According to DFT-r2SCAN, magnesium-site tungsten in ordered Mg0.25Zn0.75Se (space group P-43m) (atomically ordered alloy) has a distance from the W atom to its nearest neighbour, Se (charge +3) of 2.38 Å, a displacement of the W atom from the lattice site (charge +3) of 0.02 Å, a distance from the W atom to its nearest neighbour, Se (charge +2) of 2.44 Å and a displacement of the W atom from the lattice site (charge +2) of 0.01 Å.